{"compound": "α-cristobalite SiO2(101) surface with 4.9 single silanol groups per nm²", "system": "band of the umbrella of CH3 bonded to O (3 modes per cell) at the reacting site after the step O-H* + Hf(OMe)4 → O-Hf(OMe)3* + MeOH, supercell cross-section 1.6 nm²", "method": "rev-vdW-DF2", "remark": "such values missed their lab check in r2SCAN+rVV10; the product may have lower forms", "harmonic band position averaged over modes with intensities as weights [cm-1]": 1428}
{"compound": "diamond cubic Si", "space_group": "Fd-3m", "system": "interstitial N, charge 0, Cs symmetry, local vibrational mode: the highest of 4", "method": "RPBE at r²SCAN's lattice", "harmonic frequency calculated in the 64-atom host supercell with one k-point [cm-1]": 875}